P2 adsorbed on Si-terminated IrSi(011) (axes b < a < c) / optB88-vdW//rev-vdW-DF2 (remark: the same calculation in rev-vdW-DF2 missed its lab check) / formation energy referenced to gas-phase PH3 and H2: -1.98 eV
amorphous Al2O3 with 7.2 F per nm², reaction Al* + 3 F* + 3 HCOOH(g) → Al vacancy + Al(HCOO)3(g) + 3 HF(g) at a top Al atom (originally bonded to 2 O and 2 F), 1.11 nm² cell / HSE06-D3(BJ)//r2SCAN+rVV10 (remark: r2SCAN+rVV10 missed its lab check on which materials etch; one patch of a glass that a learned potential made; the surface is metastable, as it has a lower form) / overall reaction energy per atom removed: 3.06 eV
bare α-quartz SiO2(0001), closed by siloxane bridges, recoil ejection of O from the surface, outermost O atom with 2 O-Si bonds to the surface, recoil along the outward surface normal, 1.44 nm² cell, 0 K / r2SCAN+rVV10 on r2SCAN geometries (remark: not checked against measurements) / energy required to fully detach neutral O without re-optimisation of any atomic positions: 9.10 eV
YNiB4 [I4/mmm], at the r2SCAN equilibrium geometry / LAK / G/A (ballistic) across (001): 0.325 ×10¹⁵ S/m² / G/A (ballistic) across (100): 0.322 ×10¹⁵ S/m² / G/A (ballistic) across (110): 0.316 ×10¹⁵ S/m² / G/A (ballistic) across (101): 0.338 ×10¹⁵ S/m² / G/A (ballistic) across (111): 0.330 ×10¹⁵ S/m²
bare monoclinic ZrO2(-111), recoil ejection of O from the surface, kick along the outward normal to the O atom, which has 3 O-Zr bonds to the surface and lies 0.45 Å below the highest atom, 1.33 nm² cell at 0 K / r2SCAN (remark: on a coarse k-mesh that may miss the band edges) / theoretical initial band gap of the slab (before the kick): 4.16 eV
the reaction H2O* → OH* + H* on Ir(211) / rev-vdW-DF2 (remark: not checked against measurements) / reaction energy at infinite separation of the adsorbed species: -0.73 eV
gas-phase abstraction Rh(C2H4)2(acac) + CH3 → Rh(CH3C(O)CHC(CH2)O)(C2H4)2 + CH4, acac: acetylacetonate / ωB97M-V//ωB97X-D3(BJ) (remark: this method missed its lab check on activation energies) / H(TS) − H(separated reactants) at 298 K on the doublet (S = 1/2) surface: 40.4 kJ mol⁻¹
surface dissociation step CO2* + * → CO* + O* on Co/Si-terminated CoSi2(110) / optB88-vdW//rev-vdW-DF2 (remark: the same calculation in rev-vdW-DF2 missed its lab check) / activation barrier relative to the adsorbed reactant: 0.31 eV / saddle-point energy with respect to the gaseous reactant: -0.33 eV
amorphous InGaZnO4, O atom (bonded to 1 In, 2 Ga and 1 Zn; 2.64 Å from the defect) at an O vacancy holding two H (charge 0; as two H on metals; the missing O was bonded to 2 Ga and 1 Zn; nearest metals Ga at 1.7 Å, Ga at 1.9 Å, Zn at 2.0 Å, Zn at 3.8 Å and In at 3.9 Å) / r2SCAN (remark: not checked against measurements; a learned potential made the glass; with the core hole its sign may differ) / O 1s binding energy shift in the initial-state approximation, relative to the O mean in the pristine film: 0.48 eV / ΔE_B(O 1s, initial state) with respect to the same site in the defect-free cell: -0.04 eV
NO-covered Si-terminated TiSi(210) surface (cell axes b < c < a), cell cross-section 0.97 nm^2 / rev-vdW-DF2 / φ (coverage 7.2 nm⁻²): 6.17 eV / Δq_Bader per adsorbate (mean, negative for electron gain) at 7.2 nm⁻²: -1.67 e
bixbyite In2O3, (V_In + Sn_In) complex, charge -1, spin 1/2, on the In site with 6 O at a mean 2.18 Å and the In site with 6 O at a mean 2.19 Å, about C1 symmetry, nucleus: In with 6 O at 2.12 to 2.23 Å, 4.7 Å from the atom with the most spin / PBEsol on HSE06 geometries (remark: this charge is never the stable one) / N↑ − N↓ in the atom's Voronoi cell: 0.000 electrons
aminated (001)-oriented monoclinic HfO2 with surface densities of 3.8 nm⁻² for bridging NH2 and 3.8 nm⁻² for bridging OH, C atom (in C2H3O2; bonded to 2 O and C) of reacted acetic acid (split into C2H3O2 (on Hf) and H (on N)), areal coverage of 0.95 per square nanometer / r2SCAN ΔSCF on r2SCAN+rVV10 geometries (remark: not checked against measurements; the surface is metastable, as it has a lower form; other products may be lower) / C 1s chemical shift in the initial-state approximation, referenced to carbon bonded to 2 O and one C in the free AcOH molecule: -0.33 eV
aqueous conversion of [Si(C4H4O5)(OH)2(H2O)] (trigonal bipyramidal, singlet, ligand bound by 1 alcohol O and 1 carboxyl O, protonated at carboxyl O) to [Si(C4H5O5)(OH)3] (tetrahedral, singlet, ligand bound by 1 alcohol O, protonated at carboxyl O ×2), balanced by liquid water; ligand, in any protonation state: L-malate / PBE0-D3(BJ)/SMD//B3LYP-D4 with no outer waters (remark: not checked against measurements) / standard Gibbs free energy change at 25 °C: -11.3 kJ mol⁻¹
SiO2/Si(111) interface, Si dangling bond (backed by three Si, a centre of the Pb family) (charge +1; 1.2 Å into the Si from the interface; nearest its centre are Si at 0.0 Å, Si at 2.3 Å and Si at 2.3 Å) in a stack / PBEsol on HSE06 geometries (remark: atoms' shifts narrowly missed their lab check; one small model of the interface) / initial-state Si 2p BE with the defect minus that without it, for one atom 4.0 Å from the defect center: 0.38 eV / defect-induced Si 2p core-level binding energy shift (initial-state approximation, mean of 3 atoms at 4.1 Å from the defect centre): 0.32 eV / initial-state O 1s BE with the defect minus that without it, for one atom 4.1 Å from the defect center: 0.31 eV
tetragonal GeO2, V_O defect, charge 0, atom: O with 3 Ge at 1.81 to 1.89 Å, 3.9 Å from the defect / r2SCAN ΔSCF (remark: such values missed their lab check) / binding-energy shift of the O 1s photoemission peak from its position in the defect-free material: 0.42 eV / initial-state contribution to the O 1s core-level shift relative to the perfect crystal: 0.32 eV / final-state term of the O 1s CLS (referenced to the defect-free bulk): 0.10 eV
diamond (C), Y_C defect, 1 × 10²⁰ cm⁻³ neutral defects, each with 1 unpaired spin, at 300 K within the RTA / r2SCAN + T-matrix and Boltzmann transport (remark: this method missed its lab check; leaves out scattering by the defect's spin or reorientation; rough, as a distortion around the defect is nearly unstable) / frequency at which the cumulative κ_L reaches 50% of its total: 13 THz / phonon MFP at 50% thermal conductivity accumulation: 97 nm
β-PbF2(111), reaction Pb* + F* + Al(CH3)3(g) → Pb(CH3)* + AlF(CH3)2(g) at a top Pb atom (originally bonded to 7 F), 1.35 nm² cell / r2SCAN+rVV10 (remark: not checked against measurements) / reaction energy of the ligand's uptake: 0.13 eV
the aqueous oxidation of the Si-Si bond of SiH2(SiH3)-SiH3 (a cluster model of silicon) by HOCl, 3 further explicit waters, etchant at 1 mol/L, one-step oxidation / ωB97M-V/SMD//B3LYP-D4 (remark: this method missed its lab check) / free energy of activation ΔG_act (25 °C, max. rise from reactants or any prior minimum): 113.8 kJ mol⁻¹ / log10 of the Eyring rate constant per bond (s⁻¹) at 25 °C and 1 M etchant: -7.1 / dilute-limit log k at 25 °C (k = second-order Eyring rate constant per bond in M⁻¹ s⁻¹): -7.1
InMe3 adsorbed on bare Cu(111), molecularly adsorbed at 1.14 per nm² / rev-vdW-DF2 (remark: at best metastable, as a reacted form is lower in r2SCAN+rVV10) / shortest In-Cu bond length between adsorbate and surface: 2.88 Å
third intermediate in the aqueous cleavage of the Si-N bond of Si(NH2)2F-NHSiH3 (a cluster model of silicon nitride) by HF2⁻, 4 further explicit waters, etchant at 1 mol/L, associative path; at this point: adduct / B3LYP-D4/C-PCM / Si–N_LG distance (LG: leaving group): 1.845 Å
Pca2_1 HfO2(111) ferroelectric capacitor with V-terminated VN(111) electrodes under short-circuit boundary conditions, monodomain film of 6 cation layers, rocksalt VN electrodes strained to the film lattice, sharp interfaces, P relative to cubic fluorite / HSE06 band edges on the r2SCAN+rVV10 line-up (remark: this method missed its lab check; the electrode is strained by up to 7.3%; an electrode reconstructed) / n-type SBH (polarization away from the interface): 1.78 eV / electron barrier Φ_e at the interface with positive bound polarization charge: 1.94 eV / hole Schottky barrier height with polarization pointing away from the interface: 4.35 eV / E_F − E_V at the interface that the polarisation points towards: 4.18 eV
amorphous In-Ga-Zn oxide (In:Ga:Zn = 3:1:2), O atom (bonded to 1 In and 2 Zn; 3.08 Å from the defect) at an O vacancy holding two H (charge +2; as one H on metal and a hydroxyl; the missing O was bonded to 1 In, 1 Ga and 2 Zn; nearest metals Zn at 1.7 Å, Ga at 2.0 Å, Zn at 2.1 Å, In at 3.0 Å and Ga at 3.4 Å) / r2SCAN (remark: not checked against measurements; a learned potential made the glass; includes a lasting rearrangement of the glass; without the cell's charged background, about 0.2 eV higher per unit of positive charge; with the core hole its sign may differ) / O 1s binding energy shift in the initial-state approximation, relative to the O mean in the pristine film: -0.70 eV / ΔE_B(O 1s, initial state) with respect to the same site in the defect-free cell: -0.05 eV
a-In–Ga–Zn–O with cation ratio In:Ga:Zn = 5:1:3, In atom (bonded to 5 O; 3.34 Å from the defect) at an O vacancy (charge 0; the missing O was bonded to 2 In and 2 Zn; nearest metals In at 1.4 Å, Zn at 1.8 Å, Zn at 2.6 Å, In at 2.6 Å and Zn at 3.1 Å) / r2SCAN (remark: such values missed their lab check, which had only other elements; a learned potential made the glass) / ¹¹⁵In quadrupolar coupling constant C_Q: 218 MHz / η (EFG): 0.88
H loss from cyclo[C(CH3)CH2CH2CH2CH2]* to the surface, giving cyclo[C(CH3)CH2CH2CH2CH]* + H*, on Pt(111) / harmonic transition-state theory on rev-vdW-DF2 (remark: this method missed its lab check on barriers) / base-10 logarithm of the forward reaction rate constant in s⁻¹ at 200 °C: 8.3 / base-10 logarithm of the forward reaction rate constant in s⁻¹ at 300 °C: 9.1 / base-10 logarithm of the forward reaction rate constant in s⁻¹ at 400 °C: 9.7 / lg(k_rev/s⁻¹) at 300 °C, site-normalised, unit coverages: 4.6
a-Ga2O3, reaction Ga-O + H2O → Ga-OH + H-O of one molecule with one Ga-O bond, single 1.89 Å bond picked for low TS energy, attacked Ga 5-fold coordinated by O, leaving O 3-fold coordinated by Ga with its other bonds at 103° and 118° to this one / PBE0-D3(BJ) on r2SCAN+rVV10 geometries (remark: the same calculation in r2SCAN+rVV10 missed its lab check on reaction energies; a learned potential made the glass; other bonds change too; the search is unsure in glasses with a metal) / reaction energy ΔE referenced to the isolated molecule and the bare glass, negative if favorable: -0.60 eV
coherent epitaxial film of In0.5Ga0.5As on the (001) surface of InP, mean line of the regular In atoms inside the In0.5Ga0.5As in a stack / PBEsol ΔSCF on HSE06 geometries (remark: one small model of the interface; the alloy is an ordered stand-in) / In 3d binding energy relative to gas-phase InCl3 (solid referenced to the In0.5Ga0.5As valence band maximum, gas to the vacuum level): -9.02 eV
bare ruthenium(0001), reaction Ru(tmm)(CO)3 → C7H5O3Ru* + H* (by C-H scission; Ru(tmm)(CO)3 = tricarbonyl(trimethylenemethane)ruthenium) at a full inhibitor layer of 1,3-dimethylimidazol-2-ylidene (bound by IMe → C5H7N2* + ½ H2; 3.8 per nm²), less one molecule per cell,, 1.57 nm² slab cell, gas phase at 10 Pa / transition-state theory on optB88-vdW//r2SCAN+rVV10 (remark: not checked against measurements; assumes that the H is carried off; from a constrained structure, not a true saddle; the top may be a constrained point on the way into the layer; with estimated vibrations) / log10(r_net / s⁻¹) per site at 150 °C, competing reactions neglected: -3.4 / log10(r_net / s⁻¹) per site at 250 °C, competing reactions neglected: -3.0 / log10(r_net / s⁻¹) per site at 350 °C, competing reactions neglected: -2.7
amorphous indium-zinc oxide (1:1 In:Zn), O atom (bonded to 3 In and 1 Zn; 3.34 Å from the defect) at an O vacancy (charge 0; the missing O was bonded to 2 In and 3 Zn; nearest metals Zn at 1.7 Å, In at 2.0 Å, Zn at 2.2 Å, Zn at 2.6 Å and In at 2.6 Å) / r2SCAN (remark: not checked against measurements; a learned potential made the glass; with the core hole its sign may differ) / O 1s binding energy shift in the initial-state approximation, relative to the O mean in the pristine film: 0.10 eV / ΔE_B(O 1s, initial state) with respect to the same site in the defect-free cell: -0.15 eV
P42/nmc tetragonal ZrO2 containing 6.25% germanium on the metal sites, Zr30Ge2O64 SQS supercell, one configuration, matched to the polar phase's (001) plane at 0% biaxial strain, own lowest-energy orientation / r2SCAN (remark: not checked against measurements; the tetragonal cell is distorted, and is tetragonal only on average) / tr(ε_∞)/3: 4.95
Cl⁻ production by DEA to gas-phase MoClBr2 with MoBr2 as the neutral fragment / CCSD(T)//ωB97X-D3(BJ) (remark: not checked against measurements) / thermochemical threshold E_th(0 K): 0.37 eV
copper grain boundary diffusion in fcc gold at the Σ9 (221)[1-10] symmetric tilt GB / RPBE (remark: the same calculation in r2SCAN missed its lab check; may depend on the cell's width) / activation energy for migration of the Cu interstitial or interstitialcy along [11-4]: 0.77 eV
thermal ALD of TiAl on Al-terminated γ-TiAl(110) from Ti(C6H6)2, then AlH3(N(CH3)3), doses: 10 Pa for 2 s then 100 Pa for 10 s, with 5 s purges / a mean-field microkinetic model on optB88-vdW//rev-vdW-DF2 (worse than guessing on published processes) (remark: this model missed its lab check; the model has no sink for the precursor's carbon, so any that stays limits growth; some by-products' volatility is assumed; saturation is unsure, as dense layers rebuild the surface; the cycles deposit an excess of the co-reactant's metal; the co-reactant alone keeps depositing its own metal) / net growth per cycle (GPC) of Al at 300 °C: 44 atoms/nm² / net growth per cycle (GPC) of Ti at 300 °C: 0.00 atoms/nm²